When Mg2SnPBr3 (#123) is calculated with PBE+D3, the density of states within about 0.2 eV of the Fermi level is 0.140 states/eV per atom.

We ran DFT-LDA on Ti2NiCu (#11) and found that its density of states within about 0.2 eV of the Fermi level is 0.671 states/eV per atom.

We ran DFT (PBE) on Pb4C3Ge (#215) and found that its density of states within about 0.2 eV of the Fermi level is 0.194 states/eV per atom.

When Ag (#12) (+1.2% biaxial strain parallel to (001)) is calculated with DFT (PBE), the density of states within about 0.2 eV of the Fermi level is 0.275 states/eV per atom, the mean Fermi velocity is 13.88 10⁵ m/s, the energy relative to the unstrained cell is 1.093 meV/atom and the mean in-plane stress, positive in tension is 0.774 GPa.

When L12 Ni3Fe (at 7.5 gigapascals) is calculated with DFT (r2SCAN), the density of states within about 0.2 eV of the Fermi level is 0.585 states/eV per atom, the mean Fermi velocity is 3.851 10⁵ m/s, the spin polarisation near the Fermi level is -57.51 % and the largest spin moment on one atom is 3.130 μB. Experiment gives Ni3Fe (Cu3Au type (L1_2), Pm-3m) at ambient pressure an ordered moment of 2.97 μB (for Fe, 298 K, neutron diffraction and magnetization).

We ran DFT (r2SCAN) on cubic perovskite BaFeO3 (-1% biaxial strain parallel to (001)) and found that its density of states within about 0.2 eV of the Fermi level is 0.154 states/eV per atom, its spin polarisation near the Fermi level is 33.01 % and its largest spin moment on one atom is 3.370 μB.

We ran DFT-LDA on K2HgAs (#194) and found that its density of states within about 0.2 eV of the Fermi level is 0.691 states/eV per atom.

When TaWS4 (#187) is calculated with DFT (PBEsol), the density of states within about 0.2 eV of the Fermi level is 0.399 states/eV per atom.

When Fe2CoPt (R3m) is calculated with BLYP, the density of states within about 0.2 eV of the Fermi level is 0.880 states/eV per atom, the mean Fermi velocity is 3.097 10⁵ m/s, the spin polarisation near the Fermi level is -60.83 % and the largest spin moment on one atom is 2.832 μB.

When W6IrPt (#123) is calculated with DFT (r2SCAN), the density of states within about 0.2 eV of the Fermi level is 0.783 states/eV per atom.

We ran PBE+D3(BJ) on TiSnSe4 (#10) ((100) biaxial strain, ε∥ = -3%, ε⊥ = 0) and found that its density of states within about 0.2 eV of the Fermi level is 0.263 states/eV per atom, its energy relative to the unstrained cell is 19.19 meV/atom and its mean in-plane stress, positive in tension is -4.481 GPa.

When AuCuIn8 (#21) (-3% biaxial strain parallel to (001)) is calculated with DFT (PBE) (remark: doubtful), the density of states within about 0.2 eV of the Fermi level is 0.381 states/eV per atom.

We ran DFT (r2SCAN) on HfZrN2 (#123) (uniaxial strain ε = +1% along [100]) and found that its density of states within about 0.2 eV of the Fermi level is 0.304 states/eV per atom, its mean Fermi velocity is 10.26 10⁵ m/s, its energy relative to the unstrained cell is 1.317 meV/atom and its uniaxial stress, positive in tension is 3.541 GPa.

When InGaSe2Te (#160) (at 2 gigapascals) is calculated with DFT-LDA, the density of states within about 0.2 eV of the Fermi level is 0.273 states/eV per atom.

When TiSe (#194) ((0001) biaxial strain, ε∥ = +2.4%, ε⊥ = 0) is calculated with WC, the density of states within about 0.2 eV of the Fermi level is 0.683 states/eV per atom.

We ran DFT (PBEsol) on B31 NiSi (-0.8% biaxial strain parallel to (001)) (remark: doubtful: the k-mesh, or the interpolation on it, may be too coarse) and found that its density of states within about 0.2 eV of the Fermi level is 0.273 states/eV per atom.

We ran DFT (PBEsol) on PdNi3 (#225) (at 3 gigapascals) and found that its density of states within about 0.2 eV of the Fermi level is 1.591 states/eV per atom, its mean Fermi velocity is 2.414 10⁵ m/s, its spin polarisation near the Fermi level is -55.74 % and its largest spin moment on one atom is 0.625 μB.

We ran WC on RhCuAl6 (P-6m2) (at 2.5 GPa) and found that its density of states within about 0.2 eV of the Fermi level is 0.344 states/eV per atom.

When Pt3PdSi4 (#6) is calculated with DFT (r2SCAN), the density of states within about 0.2 eV of the Fermi level is 0.225 states/eV per atom.

We ran r2SCAN+rVV10 on Ni3Ru (#166) and found that its density of states within about 0.2 eV of the Fermi level is 1.408 states/eV per atom, its mean Fermi velocity is 2.916 10⁵ m/s, its spin polarisation near the Fermi level is -32.91 % and its largest spin moment on one atom is 0.854 μB.

When CrB-type NiB (uniaxial strain ε = +0.75% along [001]) is calculated with DFT-LDA, the density of states within about 0.2 eV of the Fermi level is 0.273 states/eV per atom, the mean Fermi velocity is 4.948 10⁵ m/s, the energy relative to the unstrained cell is 0.353 meV/atom and the uniaxial stress, positive in tension is 2.131 GPa.

When Al2Re (#164) is calculated with DFT (PBE), the density of states within about 0.2 eV of the Fermi level is 0.235 states/eV per atom and the mean Fermi velocity is 8.050 10⁵ m/s.

When Ta2NbW2C5 (C2/m) is calculated with revTPSS, the density of states within about 0.2 eV of the Fermi level is 0.406 states/eV per atom.

We ran WC on anti-CdI2-type Ta2C (-2% biaxial strain parallel to (0001)) and found that its density of states within about 0.2 eV of the Fermi level is 0.221 states/eV per atom.

When CoB (Pnma) (-3.6% uniaxial strain along [100], other dimensions held) is calculated with DFT-LDA (remark: doubtful), the density of states within about 0.2 eV of the Fermi level is 0.106 states/eV per atom.

We ran WC on cubic perovskite SrNbO3 (Pm-3m) (-1.5% uniaxial strain along [110]) (remark: doubtful) and found that its density of states within about 0.2 eV of the Fermi level is 0.246 states/eV per atom.

When Co3Sn2 (#166) (+4.5% biaxial strain parallel to (0001)) is calculated with DFT (r2SCAN), the density of states within about 0.2 eV of the Fermi level is 0.698 states/eV per atom, the spin polarisation near the Fermi level is -43.48 % and the largest spin moment on one atom is 1.548 μB.

We ran optB86b-vdW on a freestanding sheet of Mo2SeTe3 and found that its density of states within about 0.2 eV of the Fermi level is 0.327 states/eV per atom.

When WCu (#123) is calculated with DFT (PBE), the density of states within about 0.2 eV of the Fermi level is 0.812 states/eV per atom and the mean Fermi velocity is 4.758 10⁵ m/s.

We ran DFT (PBEsol) on Li6CSe (#187) and found that its density of states within about 0.2 eV of the Fermi level is 0.106 states/eV per atom.

When BaNb3O6 (#160) (uniaxial strain ∥ [0001]: +1%, transverse dimensions constant) is calculated with DFT (PBEsol), the density of states within about 0.2 eV of the Fermi level is 0.366 states/eV per atom, the energy relative to the unstrained cell is 1.444 meV/atom and the uniaxial stress, positive in tension is 3.672 GPa.

When HfZrW2Cr2 (#44) (uniaxial strain ε = +0.8% along [010]) is calculated with DFT (PBE), the density of states within about 0.2 eV of the Fermi level is 0.528 states/eV per atom.